* Ce2GaAl4Si (Amm2): SevenNet-l3i5 (machine-learned potential) (remark: doubtful: it relaxed to a cell whose proportions differ from the given one's by over 8%) bulk modulus K 80 GPa
* Hf2Mn2N (Cmmm), on the lattice of Hf2Ti2N: PBEsol bulk modulus K 55 GPa